With DFT (r2SCAN), we obtain for aluminum incorporated on the magnesium sublattice in MgV2O4 (I41/amd) (1 in every 4 substituted) (remark: not the ground state) a substitutional energy of -0.34 eV.